DFT results

When MoO$_3$·H$_2$O (Cmc2$_1$, no. 36) is calculated with derived from perturbation theory for the dielectric response (r2SCAN), the largest principal refractive index is 2.29 and the maximum principal value of the molybdenum Born effective charge tensor is 9.98 e. We ran derived from perturbation theory for the dielectric response (r2SCAN) on TaNbO$_2$Cl$_4$ (P$\bar{1}$, no. 2) and found that its largest principal refractive index is 2.43 and its maximum principal value of the niobium Born effective charge tensor is 9.61 e.